DFT results

Crystal, Case, Functional, Remark, Work function of the surface without the monolayer [eV]
pristine Al(111), "ordered monolayer of the thiol C10H5F17S (R-SH → RS* + ½ H2, R = 1H,1H,2H,2H-perfluorodecyl), grafting density 2.42 molecules/nm², 1 per simulation cell", BEEF-vdW on rev-vdW-DF2 geometries, not checked against measurements, 4.27